{"formula": "Cd5STe4", "sg": "Imm2", "case": "(100) surface, 9.0 Å film", "xc": "HSE06", "surface energy [J/m2]": 0.2}
{"formula": "InAl5As3Sb3", "sg": "P3m1", "case": "neutral Al-on-Sb antisite (site 3 of 3), 36-atom cell, from the pure elements", "xc": "PBEsol", "formation energy [eV]": 2.3}
{"formula": "Ta2WSi2", "sg": "P4/mbm", "case": "(101) surface, 12.4 Å film", "xc": "MACE-MPA-0 (machine-learned potential)", "surface energy [J/m2]": 2.5}
{"formula": "silicon(IV) oxide (SiO2)", "sg": "No. 1", "case": "neutral V_O (site 2 of 8), 24-atom cell", "xc": "DSH", "calculated widest gap near the Fermi level [eV]": 9.342, "calculated gap between filled and empty levels [eV]": 9.342, "measured": "undoped SiO2 (amorphous, fused silica): band gap 8.9 eV"}